Relaxed structures from a DFT study of Ga on Si's site near the interface of Si3N4 on the polar faces of Al0.25Ga0.75N

They can include metastable forms and reference structures, such as a clean host or a free molecule. Learned potentials proposed many of the starting structures, and made any amorphous part.

A periodic cell (Al20Ga56H21N146Si49, net moment 1 μB), relaxed in r2SCAN:
292
Lattice="11.4786 0 0 -0.4415 11.4701 0 -0.3003 -0.2072 23.7841" pbc="T T T"
H 7.261 10.351 0.015
N 10.196 1.198 0.488
N 0.04 6.629 0.541
N 9.176 4.413 0.664
N 6.998 1.981 0.785
N 3.846 2.717 0.849
N 6.113 5.032 0.767
N 2.13 8.894 0.832
N 10.567 9.684 0.812
N 4.323 11.062 0.803
N 0.747 3.522 0.86
N 3.107 5.801 0.94
N 8.311 7.376 0.903
N 5.248 8.036 0.897
N 1.643 0.416 0.951
N 7.473 10.426 1
Ga 8.745 2.504 1.24
Ga 10.142 7.862 1.32
Al 9.251 10.967 1.31
Ga 6.546 0.282 1.431
Ga 3.372 0.89 1.431
Al 0.409 1.676 1.359
Ga 5.7 3.194 1.394
Ga 10.947 4.874 1.397
Ga 7.849 5.58 1.439
Al 4.773 6.265 1.435
Ga 1.794 7.044 1.362
Al 0.844 10.185 1.403
Ga 2.584 4.093 1.453
Ga 6.99 8.634 1.522
Ga 3.906 9.316 1.495
N 8.792 2.52 3.249
N 9.227 10.938 3.225
N 0.357 1.754 3.271
N 10.962 4.847 3.307
N 10.102 7.845 3.28
N 0.861 10.073 3.314
N 6.533 0.21 3.373
N 3.495 0.954 3.379
N 5.668 3.324 3.353
N 2.576 4.056 3.399
N 7.83 5.552 3.362
N 4.828 6.329 3.359
N 1.736 7.111 3.358
N 6.949 8.616 3.433
N 3.899 9.316 3.416
Ga 1.687 0.444 3.903
Ga 10.095 1.242 3.932
Ga 7.001 2.018 3.927
Ga 9.202 4.29 3.946
Al 3.045 5.829 3.906
Ga 10.545 9.651 3.916
Ga 3.907 2.756 3.975
Ga 0.804 3.521 3.954
Al 6.091 5.06 3.963
Ga -0.034 6.611 3.975
Ga 8.331 7.349 3.964
Al 5.221 8.077 4
Al 2.138 8.853 3.981
Ga 7.456 10.433 3.961
Ga 4.348 11.142 4.019
N 6.105 5.05 5.848
N 2.998 5.844 5.829
N 1.692 0.463 5.877
N 10.091 1.228 5.885
N 6.989 1.962 5.898
N 3.896 2.756 5.918
N 0.77 3.548 5.91
N 9.249 4.303 5.896
N -0.036 6.56 5.925
N 8.33 7.367 5.901
N 5.193 8.133 5.878
N 2.166 8.851 5.879
N 10.527 9.655 5.867
N 7.419 10.458 5.913
N 4.373 11.131 5.966
Al 6.546 0.216 6.523
Ga 3.46 0.963 6.533
Ga 0.378 1.74 6.533
Ga 8.761 2.503 6.506
Ga 5.671 3.265 6.519
Ga 2.567 4.054 6.502
Al 10.978 4.806 6.51
Ga 7.872 5.565 6.482
Ga 4.768 6.328 6.499
Al 1.718 7.093 6.464
Ga 10.109 7.875 6.513
Ga 6.972 8.65 6.499
Al 3.896 9.371 6.503
Ga 0.827 10.141 6.516
Ga 9.202 10.919 6.534
N 1.719 7.088 8.346
N 6.532 0.224 8.428
N 10.984 4.796 8.41
N 7.825 5.565 8.416
N 6.934 8.639 8.447
N 3.926 9.343 8.389
N 3.429 1 8.489
N 0.403 1.701 8.51
N 8.761 2.506 8.451
N 5.633 3.296 8.476
N 2.6 4.007 8.467
N 4.812 6.331 8.455
N 10.098 7.913 8.451
N 0.838 10.181 8.479
N 9.194 10.922 8.491
Ga 9.189 4.319 9.02
Al 6.097 5.058 9.018
Ga -0.041 6.614 9.007
Ga 8.306 7.373 8.998
Al 5.208 8.102 9.025
Al 1.722 0.445 9.092
Ga 10.077 1.235 9.103
Ga 6.983 2.003 9.081
Al 3.895 2.755 9.065
Ga 0.829 3.518 9.101
Ga 3.011 5.819 9.072
Ga 2.16 8.848 9.057
Ga 7.41 10.421 9.097
Ga 4.309 11.14 9.067
Ga 10.549 9.694 9.156
N 9.18 4.323 10.946
N 6.111 5.055 10.9
N -0.022 6.655 10.928
N 8.327 7.409 10.904
N 5.182 8.107 10.914
N 1.683 0.437 10.982
N 7.053 2.003 11.046
N 3.901 2.763 10.952
N 2.939 5.836 11.02
N 2.194 8.781 10.996
N 4.262 11.068 11.017
N 10.073 1.29 11.089
N 0.786 3.467 11.134
N 7.398 10.439 11.076
N 10.542 9.759 11.16
Al 0.381 1.655 11.514
Ga 5.672 3.273 11.535
Ga 10.951 4.887 11.508
Ga 7.842 5.65 11.55
Ga 6.439 0.216 11.643
Al 8.789 2.595 11.6
Ga 4.753 6.293 11.55
Ga 10.083 7.914 11.58
Ga 6.952 8.609 11.562
Al 3.897 9.291 11.621
Ga 3.447 0.972 11.684
Ga 2.589 4.036 11.72
Al 1.665 7.091 11.669
Ga 0.957 10.077 11.746
Ga 9.113 11.008 11.764
H 0.472 1.091 13.228
H 3.409 1.16 13.244
N 9.009 2.971 13.41
N 10.76 5.305 13.407
N 6.93 8.285 13.44
N 6.059 0.237 13.492
N 5.656 3.338 13.54
N 8.035 5.803 13.462
N 4.906 6.138 13.469
N 1.368 7.292 13.537
N 9.951 7.888 13.474
N 2.888 4.21 13.59
N 4.049 8.762 13.576
N 1.645 9.997 13.591
H 6.576 3.751 13.745
H -0.063 4.633 13.849
N 8.982 0.045 13.89
Si 9.139 4.632 13.908
Si 8.362 7.453 13.988
Si 5.438 7.638 14.043
H 4.277 9.693 13.966
Si 4.474 4.626 14.115
Si -0.23 6.932 14.091
H 0.225 2.754 14.216
Ga 1.285 -0.019 14.314
Si 2.323 8.54 14.312
H 9.274 11.018 14.433
Si 5.713 1.68 14.459
Si 8.861 1.773 14.628
Si 6.877 11.295 14.585
N 0.387 3.499 14.883
Si 2.039 3.913 15.039
N 7.292 1.5 15.247
N 9.14 4.435 15.582
N -0.544 10.983 15.568
N 1.804 1.29 15.703
N 2.719 2.437 15.694
N 8.467 7.898 15.694
N 4.452 4.427 15.827
N -0.375 6.837 15.839
N 5.674 7.602 15.752
N 6.53 10.166 15.797
N 10.062 1.937 15.881
Si 10.533 3.572 16.019
N 2.754 8.168 16.032
N 4.474 0.113 16.108
H 8.963 5.238 16.171
N 1.917 5.26 16.183
Si 7.018 8.581 16.29
Si -0.089 1.019 16.375
Si 2.924 0.333 16.715
Si 4.206 2.896 16.694
Si 9.844 7.67 16.717
Si 4.332 7.812 16.744
Si 5.232 10.707 16.912
H 6.262 1.976 16.953
Si 3.412 5.182 17.021
Si 0.505 5.796 16.979
Si -0.108 10.343 17.099
N 1.608 10.365 17.124
N 11.065 4.243 17.458
N 5.497 2.213 17.591
Si 2.609 9.129 17.599
N 4.367 9.331 17.603
H 6.831 6.059 17.669
N 10.493 9.019 17.682
N 4.047 6.513 17.874
N 9.421 6.505 17.906
N -0.099 0.382 17.982
N 3.365 3.811 17.976
N 7.142 8.739 18.007
N 6.866 0.056 18.08
N 2.632 1.238 18.105
N 0.634 6.743 18.435
H 8.73 2.129 18.612
Si 7.96 6.012 18.612
H 2.187 0.577 18.73
Si 7.408 10.319 18.762
Si 2.613 2.696 18.921
Si 10.066 3.878 18.913
Si 5.899 1.205 19.002
N 9.642 2.204 19.056
N 8.358 4.43 19.139
Si 10.587 6.519 19.193
N 2.152 8.761 19.29
Si 10.363 0.68 19.36
Si 10.192 9.31 19.413
N 9.011 10.643 19.362
Si 4.272 6.209 19.635
Si 6.501 8.084 19.555
N 4.951 -0.082 19.848
Si 1.618 7.201 19.832
N 1.199 2.971 19.885
N 10.921 4.987 19.925
N 5.417 4.863 19.987
N 2.56 5.777 20.13
N 7.526 6.842 20.086
N 4.897 7.844 20.105
N 9.923 7.795 20.11
N 3.707 2.342 20.172
N 6.387 2.454 20.184
Si 7.106 4.034 20.24
N 6.638 9.704 20.184
N 0.007 9.862 20.447
N 2.15 0.261 20.533
Si 1.091 4.615 20.493
Si 1.745 10.003 20.514
Si 4.907 3.351 20.639
Si 3.782 0.742 20.727
Si 4.788 9.691 20.678
Si 1.113 1.549 21.004
H -0.377 10.644 20.991
N 10.98 0.881 21.078
Si 8.73 7.381 21.285
N 0.705 7.335 21.425
H 0.166 8.2 21.352
N 3.17 9.814 21.593
Si 7.28 10.061 21.776
N 8.363 0.263 22.022
N 7.367 4.301 21.994
N 0.761 4.815 22.201
N 9.557 6.031 22.197
N 8.246 8.731 22.173
H 7.545 0.805 22.323
N 4.566 3.636 22.305
N 5.556 10.106 22.279
N 4.118 0.919 22.393
Si 9.797 1.24 22.407
N 10.114 3.023 22.388
H 5.517 6.134 22.379
N 1.68 2.29 22.452
Si -0.167 6.231 22.51
Si 8.967 4.4 22.664
Si 5.806 4.747 22.797
Si 4.083 10.795 22.842
Si 3.454 2.409 22.91
Si 0.371 3.34 22.923
H 1.915 8.67 23.596
H 10.205 9.452 23.571
H 7.96 7.325 23.674
H 4.972 7.892 23.66

A periodic cell (Al20Ga56H21N146Si49, charge +1), relaxed in r2SCAN:
292
Lattice="11.4786 0 0 -0.4415 11.4701 0 -0.3003 -0.2072 23.7841" pbc="T T T"
H 7.281 10.326 0.016
N 10.201 1.207 0.483
N 0.046 6.638 0.542
N 9.18 4.422 0.662
N 7.001 1.984 0.783
N 6.115 5.035 0.773
N 2.134 8.897 0.837
N 10.571 9.688 0.816
N 4.324 11.068 0.798
N 1.648 0.421 0.945
N 3.849 2.726 0.852
N 0.753 3.529 0.856
N 3.111 5.804 0.942
N 8.315 7.378 0.909
N 5.252 8.039 0.905
N 7.478 10.425 1.001
Ga 8.747 2.51 1.242
Ga 10.147 7.866 1.327
Al 9.256 10.97 1.314
Ga 6.553 0.282 1.431
Ga 3.373 0.896 1.436
Al 0.415 1.681 1.359
Ga 5.705 3.196 1.402
Ga 10.951 4.878 1.4
Ga 7.853 5.583 1.449
Al 4.774 6.267 1.446
Ga 1.8 7.047 1.37
Al 0.849 10.19 1.406
Ga 2.587 4.099 1.464
Ga 6.995 8.634 1.533
Ga 3.91 9.32 1.499
N 9.232 10.935 3.23
N 0.362 1.751 3.272
N 8.795 2.515 3.251
N 10.965 4.841 3.312
N 10.106 7.84 3.287
N 0.866 10.072 3.318
N 6.537 0.204 3.374
N 3.498 0.951 3.383
N 5.671 3.318 3.36
N 2.579 4.051 3.408
N 7.833 5.545 3.37
N 4.831 6.321 3.367
N 1.74 7.105 3.366
N 6.954 8.609 3.442
N 3.903 9.312 3.421
Ga 1.69 0.441 3.909
Ga 10.1 1.239 3.936
Ga 7.005 2.011 3.932
Al 3.048 5.822 3.917
Ga 10.551 9.646 3.92
Ga 3.91 2.751 3.983
Ga 0.807 3.515 3.962
Ga 9.205 4.283 3.954
Al 6.094 5.052 3.972
Ga -0.031 6.605 3.981
Ga 8.336 7.34 3.972
Al 5.224 8.069 4.005
Al 2.142 8.848 3.986
Ga 7.461 10.427 3.964
Ga 4.353 11.137 4.023
N 3.002 5.829 5.843
N 1.695 0.452 5.886
N 10.095 1.219 5.893
N 6.991 1.948 5.905
N 3.899 2.743 5.928
N 0.774 3.534 5.922
N 9.25 4.288 5.906
N 6.108 5.031 5.859
N -0.033 6.545 5.932
N 8.334 7.348 5.91
N 5.196 8.113 5.884
N 2.168 8.838 5.886
N 10.534 9.642 5.872
N 7.423 10.443 5.918
N 4.376 11.117 5.975
Al 6.551 0.202 6.525
Ga 3.463 0.951 6.538
Ga 0.382 1.726 6.543
Ga 8.761 2.488 6.514
Ga 5.673 3.248 6.53
Ga 2.571 4.04 6.514
Al 10.979 4.792 6.516
Ga 7.872 5.546 6.495
Ga 4.774 6.307 6.51
Al 1.721 7.077 6.47
Ga 10.113 7.86 6.515
Ga 6.975 8.632 6.497
Al 3.901 9.352 6.503
Ga 0.833 10.13 6.521
Ga 9.209 10.906 6.531
N 6.54 0.199 8.435
N 10.981 4.775 8.419
N 7.818 5.535 8.435
N 1.721 7.066 8.355
N 6.937 8.61 8.445
N 3.932 9.311 8.391
N 3.434 0.982 8.501
N 0.409 1.681 8.531
N 8.755 2.483 8.466
N 5.632 3.264 8.495
N 2.603 3.986 8.486
N 4.819 6.295 8.473
N 10.101 7.892 8.457
N 0.848 10.168 8.492
N 9.205 10.903 8.49
Ga 9.188 4.295 9.031
Al 6.096 5.015 9.049
Ga -0.04 6.592 9.012
Ga 8.308 7.346 8.998
Al 5.215 8.067 9.026
Ga 4.314 11.11 9.044
Al 1.733 0.429 9.106
Ga 10.076 1.217 9.104
Ga 6.978 1.977 9.098
Al 3.897 2.734 9.083
Ga 0.827 3.504 9.105
Ga 3.013 5.8 9.081
Ga 2.164 8.825 9.056
Ga 10.557 9.673 9.148
Ga 7.423 10.387 9.077
N 6.104 4.976 10.949
N -0.025 6.631 10.937
N 8.328 7.372 10.905
N 5.19 8.052 10.919
N 1.712 0.431 11.025
N 3.891 2.731 10.989
N 9.174 4.291 10.96
N 2.938 5.813 11.035
N 2.196 8.757 10.998
N 4.267 11.021 10.993
N 10.075 1.273 11.096
N 7.041 1.95 11.085
N 0.778 3.454 11.146
N 7.428 10.387 11.051
N 10.559 9.738 11.157
Al 0.38 1.647 11.505
Ga 10.938 4.869 11.519
Ga 6.462 0.133 11.598
Al 8.779 2.568 11.616
Ga 5.66 3.198 11.622
Ga 7.836 5.617 11.558
Ga 4.754 6.237 11.572
Ga 10.081 7.893 11.572
Ga 6.956 8.57 11.557
Al 3.908 9.241 11.609
Ga 3.495 0.93 11.665
Ga 2.571 4.022 11.728
Al 1.66 7.071 11.671
Ga 0.968 10.054 11.743
Ga 9.132 10.98 11.738
H 0.443 1.083 13.23
H 3.782 1.101 13.301
N 6.054 -0.092 13.428
N 8.94 2.96 13.432
N 10.732 5.291 13.422
N 6.914 8.266 13.444
N 8.023 5.808 13.462
N 4.933 6.033 13.498
N 1.347 7.3 13.537
N 9.942 7.892 13.47
N 2.832 4.211 13.604
N 4.035 8.678 13.562
N 1.672 10.026 13.593
N 5.466 3.056 13.707
N 9.007 0.022 13.861
H -0.092 4.628 13.865
Si 9.094 4.621 13.921
H 4.325 9.614 13.902
H 6.409 3.321 14.013
Si 8.358 7.446 13.985
Si 5.438 7.564 14.041
Si -0.249 6.93 14.089
H 0.173 2.764 14.232
Si 4.431 4.541 14.165
Ga 1.224 -0.021 14.286
Si 2.317 8.538 14.3
Si 5.481 1.233 14.417
H 9.315 11.026 14.41
Si 6.931 11.159 14.496
Si 8.752 1.743 14.622
N 0.338 3.481 14.931
Si 1.982 3.945 15.047
N 7.155 1.359 15.125
N 9.074 4.448 15.6
N -0.565 11.018 15.563
N 1.787 1.339 15.653
N 2.736 2.491 15.687
N 8.469 7.894 15.695
N 4.592 0.308 15.837
N -0.391 6.851 15.835
N 5.666 7.596 15.754
N 6.59 10.141 15.794
N 9.956 1.938 15.893
N 4.417 4.44 15.886
Si 10.456 3.575 16.038
N 2.733 8.19 16.026
N 1.879 5.292 16.175
H 8.927 5.279 16.158
Si 7.021 8.554 16.299
Si -0.158 1.055 16.364
Si 2.953 0.43 16.57
Si 9.854 7.704 16.715
Si 4.323 7.878 16.718
Si 4.106 2.986 16.842
Si 5.322 10.798 16.823
H 6.256 2.173 16.933
Si 3.365 5.27 17.024
Si 0.466 5.812 16.981
N 1.667 10.461 17.034
Si -0.069 10.403 17.091
N 11.026 4.262 17.458
N 4.349 9.485 17.472
N 5.462 2.261 17.571
Si 2.605 9.197 17.558
H 6.832 6.098 17.671
N 10.542 9.063 17.667
N 4.022 6.599 17.871
N 9.422 6.552 17.914
N 6.876 0.116 18.038
N -0.065 0.44 17.974
N 2.808 1.313 18.007
N 3.275 3.927 18.041
N 7.132 8.765 18.007
N 0.627 6.767 18.429
Si 7.961 6.052 18.615
H 2.647 0.588 18.704
H 8.697 2.16 18.696
Si 7.411 10.357 18.737
Si 2.586 2.728 18.936
Si 10.054 3.91 18.923
Si 5.901 1.252 18.985
N 9.642 2.234 19.061
N 8.354 4.468 19.141
Si 10.585 6.556 19.204
N 2.147 8.819 19.237
N 9.02 10.681 19.323
Si 10.375 0.716 19.355
Si 10.205 9.349 19.397
Si 4.264 6.263 19.633
Si 6.512 8.128 19.562
N 4.963 -0.033 19.826
Si 1.615 7.247 19.811
N 1.176 2.994 19.876
N 10.918 5.02 19.926
N 5.407 4.909 19.975
N 2.563 5.835 20.131
N 7.525 6.878 20.092
N 9.921 7.842 20.106
N 4.895 7.909 20.075
N 3.704 2.371 20.157
N 6.38 2.502 20.158
Si 7.101 4.081 20.243
N 6.648 9.759 20.168
N 0.019 9.901 20.427
N 2.172 0.312 20.458
Si 1.085 4.652 20.491
Si 1.752 10.051 20.479
Si 4.895 3.396 20.628
Si 3.8 0.774 20.737
Si 4.796 9.738 20.666
Si 1.117 1.57 20.992
H -0.372 10.667 20.991
N 10.989 0.897 21.073
Si 8.733 7.421 21.29
H 0.159 8.232 21.348
N 0.703 7.37 21.41
N 3.171 9.865 21.56
Si 7.283 10.107 21.769
N 8.365 0.304 22.008
N 7.366 4.329 21.993
N 0.766 4.839 22.197
N 9.56 6.063 22.193
N 8.243 8.774 22.165
H 7.551 0.845 22.324
N 4.562 3.66 22.296
N 5.555 10.142 22.263
N 4.122 0.945 22.395
Si 9.803 1.263 22.41
N 1.686 2.309 22.438
N 10.121 3.045 22.382
H 5.515 6.151 22.389
Si -0.162 6.257 22.512
Si 8.97 4.424 22.665
Si 5.805 4.764 22.808
Si 4.083 10.817 22.842
Si 3.455 2.434 22.916
Si 0.377 3.36 22.921
H 1.915 8.669 23.6
H 10.209 9.457 23.576
H 7.961 7.316 23.68
H 4.977 7.887 23.668

A periodic cell (Al20Ga56H21N146Si49, net moment 1 μB), relaxed in r2SCAN:
292
Lattice="11.4786 0 0 -0.4415 11.4701 0 -0.3003 -0.2072 23.7841" pbc="T T T"
H 7.273 10.325 0.013
N 10.2 1.212 0.481
N 0.046 6.644 0.545
N 9.181 4.423 0.677
N 6.998 1.99 0.782
N 3.843 2.726 0.843
N 0.754 3.533 0.849
N 6.107 5.039 0.777
N 2.131 8.903 0.834
N 10.567 9.69 0.814
N 4.314 11.082 0.78
N 1.641 0.424 0.944
N 3.109 5.81 0.945
N 8.311 7.379 0.914
N 5.249 8.046 0.904
N 7.473 10.429 0.998
Ga 8.746 2.511 1.243
Ga 10.145 7.867 1.328
Al 9.253 10.974 1.309
Ga 6.545 0.286 1.42
Ga 3.368 0.901 1.431
Al 0.411 1.687 1.356
Ga 5.698 3.198 1.398
Ga 10.955 4.882 1.402
Al 4.771 6.274 1.448
Ga 1.798 7.053 1.371
Al 0.845 10.193 1.405
Ga 2.586 4.103 1.459
Ga 7.847 5.583 1.452
Ga 6.992 8.638 1.533
Ga 3.908 9.333 1.489
N 9.229 10.938 3.226
N 0.359 1.755 3.27
N 8.793 2.518 3.252
N 10.966 4.845 3.313
N 10.104 7.841 3.287
N 0.864 10.074 3.316
N 6.533 0.208 3.365
N 3.495 0.954 3.379
N 5.668 3.321 3.356
N 2.578 4.054 3.404
N 7.831 5.547 3.373
N 4.83 6.326 3.369
N 1.738 7.108 3.368
N 6.952 8.612 3.442
N 3.901 9.316 3.413
Ga 1.687 0.444 3.91
Ga 10.098 1.241 3.937
Ga 7.001 2.013 3.93
Al 3.047 5.825 3.919
Ga 10.547 9.648 3.92
Ga 3.908 2.754 3.982
Ga 0.807 3.518 3.964
Ga 9.205 4.285 3.956
Al 6.092 5.055 3.974
Ga -0.032 6.607 3.987
Ga 8.335 7.343 3.976
Al 5.222 8.074 4.006
Al 2.141 8.851 3.986
Ga 7.457 10.432 3.963
Ga 4.35 11.141 4.021
N 3.003 5.829 5.843
N 1.693 0.452 5.884
N 10.093 1.219 5.89
N 6.989 1.95 5.901
N 3.899 2.745 5.924
N 0.775 3.536 5.92
N 9.253 4.291 5.907
N 6.108 5.034 5.86
N -0.033 6.546 5.936
N 8.335 7.351 5.912
N 5.196 8.116 5.884
N 2.167 8.838 5.886
N 10.53 9.641 5.87
N 7.42 10.446 5.913
N 4.375 11.12 5.97
Al 6.55 0.204 6.529
Ga 3.462 0.954 6.54
Ga 0.379 1.729 6.546
Ga 8.759 2.49 6.518
Ga 5.672 3.25 6.535
Ga 2.571 4.04 6.521
Al 10.982 4.792 6.525
Ga 7.873 5.549 6.501
Ga 4.774 6.309 6.517
Al 1.721 7.076 6.476
Ga 10.113 7.862 6.527
Ga 6.977 8.635 6.505
Al 3.901 9.355 6.505
Ga 0.828 10.129 6.525
Ga 9.206 10.906 6.535
N 6.538 0.203 8.432
N 10.991 4.771 8.427
N 7.824 5.538 8.438
N 1.724 7.058 8.359
N 6.944 8.612 8.448
N 3.933 9.314 8.388
N 3.432 0.986 8.495
N 0.405 1.682 8.525
N 8.752 2.487 8.463
N 5.631 3.269 8.493
N 2.605 3.983 8.488
N 4.822 6.297 8.478
N 10.105 7.89 8.467
N 0.841 10.16 8.49
N 9.199 10.9 8.484
Ga 9.195 4.296 9.039
Ga -0.037 6.589 9.029
Ga 8.312 7.347 9.015
Al 5.22 8.074 9.028
Al 1.729 0.426 9.095
Ga 10.068 1.209 9.109
Ga 6.975 1.98 9.106
Al 3.9 2.734 9.097
Ga 0.837 3.496 9.125
Al 6.103 5.016 9.057
Ga 3.017 5.792 9.096
Ga 2.166 8.821 9.054
Ga 7.421 10.395 9.101
Ga 4.312 11.116 9.055
Ga 10.543 9.679 9.177
N 8.338 7.369 10.922
N 5.202 8.065 10.914
N 1.693 0.414 10.992
N 3.9 2.734 10.993
N 9.191 4.296 10.962
N 6.121 4.982 10.953
N 2.952 5.799 11.049
N -0.015 6.616 10.953
N 2.205 8.74 10.992
N 4.254 11.031 10.991
N 10.063 1.271 11.072
N 7.038 1.964 11.081
N 7.41 10.398 11.056
N 0.804 3.431 11.178
N 10.537 9.742 11.175
Al 0.361 1.613 11.483
Ga 10.961 4.847 11.538
Ga 6.447 0.154 11.626
Al 8.783 2.564 11.606
Ga 5.661 3.205 11.641
Ga 7.853 5.612 11.582
Ga 4.772 6.254 11.562
Ga 10.095 7.894 11.593
Ga 6.97 8.582 11.562
Al 3.914 9.253 11.599
Ga 3.459 0.93 11.689
Al 1.675 7.054 11.683
Ga 0.963 10.041 11.704
Ga 2.607 4.012 11.789
Ga 9.085 11.014 11.869
H 0.257 0.828 13.171
H 3.497 1.107 13.262
N 5.982 -0.01 13.447
N 8.975 2.962 13.407
N 10.809 5.227 13.464
N 8.081 5.791 13.491
N 4.972 6.1 13.465
N 9.988 7.846 13.494
N 6.955 8.275 13.452
N 1.389 7.239 13.554
N 4.042 8.722 13.551
N 1.61 9.949 13.576
N 8.916 0.071 13.714
N 5.528 3.12 13.727
N 2.921 4.221 13.671
H 0.004 4.57 13.882
Si 9.148 4.589 13.941
H 4.3 9.667 13.894
H 6.498 3.357 13.968
Si 8.389 7.437 14.004
Si 5.454 7.62 14.043
Si -0.203 6.882 14.115
Si 4.524 4.633 14.203
Ga 0.477 11.162 14.248
H 0.343 2.652 14.268
Si 2.326 8.513 14.296
Si 6.939 11.185 14.433
Si 5.563 1.314 14.505
Si 8.783 1.668 14.513
N 0.509 3.334 15.001
Si 2.163 3.819 15.139
N 7.205 1.387 15.153
H 9.717 10.321 15.373
N 1.333 0.969 15.594
N 9.182 4.394 15.611
N 10.626 10.704 15.619
N 3.293 2.605 15.749
N 8.487 7.913 15.712
N 4.625 0.419 15.833
N 9.968 1.871 15.818
N 5.662 7.656 15.757
N 6.596 10.185 15.774
N 4.655 4.756 15.931
N -0.367 6.815 15.864
Si 10.545 3.479 16.038
N 2.743 8.212 16.015
N 1.934 5.22 16.226
H 9.08 5.216 16.192
Si 11.181 0.867 16.33
Si 2.95 1.018 16.311
Si 7.024 8.6 16.289
Si 9.853 7.647 16.745
Si 4.326 7.95 16.736
Si 4.473 3.272 16.842
Si 5.301 10.857 16.79
H 6.405 2.071 16.923
Si 3.431 5.369 17.041
Si 0.503 5.758 16.998
N 1.549 10.491 16.979
Si -0.089 10.279 17.197
N 11.06 4.21 17.469
Si 2.578 9.315 17.485
N 4.326 9.56 17.451
N 5.679 2.356 17.59
H 6.828 6.08 17.679
N 10.488 8.977 17.755
N 2.608 1.391 17.926
N 9.42 6.497 17.931
N 4.019 6.699 17.918
N 6.888 0.13 18.041
N -0.168 0.35 17.95
N 7.118 8.773 18.005
N 3.478 4.008 18.063
H 2.189 0.63 18.431
N 0.631 6.737 18.44
H 8.728 2.151 18.571
Si 7.95 6.029 18.631
Si 7.392 10.359 18.741
Si 2.655 2.787 18.862
Si 10.062 3.895 18.926
Si 5.947 1.284 19.007
N 9.63 2.216 19.038
N 8.36 4.458 19.173
Si 10.587 6.533 19.219
N 2.13 8.862 19.201
Si 10.34 0.691 19.356
N 8.991 10.656 19.378
Si 10.166 9.321 19.461
Si 6.506 8.133 19.564
Si 4.27 6.288 19.654
N 4.984 -0.02 19.817
Si 1.626 7.279 19.787
N 1.256 3.05 19.857
N 10.921 5.002 19.939
N 5.428 4.926 20.012
N 3.761 2.368 20.078
N 2.573 5.867 20.141
N 7.517 6.881 20.095
N 9.917 7.804 20.144
N 4.897 7.927 20.107
N 6.402 2.506 20.221
N 6.637 9.762 20.172
Si 7.113 4.082 20.277
N 2.155 0.332 20.421
Si 1.113 4.679 20.489
N -0.001 9.905 20.452
Si 1.741 10.075 20.45
Si 4.906 3.401 20.634
Si 3.787 0.782 20.677
Si 4.793 9.754 20.656
Si 1.13 1.609 20.944
N 10.991 0.935 21.045
H -0.374 10.691 20.998
Si 8.715 7.405 21.307
N 0.711 7.381 21.412
H 0.171 8.245 21.362
N 3.161 9.885 21.539
Si 7.274 10.11 21.768
N 8.371 0.305 22.01
N 7.363 4.345 22.024
N 0.774 4.851 22.2
N 9.557 6.059 22.213
N 8.227 8.77 22.171
H 7.559 0.851 22.323
N 4.541 3.671 22.295
N 5.548 10.161 22.262
N 4.097 0.957 22.355
Si 9.807 1.274 22.398
N 1.68 2.318 22.419
N 10.118 3.055 22.387
H 5.5 6.164 22.404
Si -0.157 6.266 22.508
Si 8.969 4.429 22.684
Si 5.79 4.774 22.809
Si 4.068 10.838 22.816
Si 3.443 2.434 22.904
Si 0.378 3.369 22.911
H 1.907 8.673 23.596
H 10.207 9.456 23.574
H 7.955 7.319 23.685
H 4.976 7.892 23.667
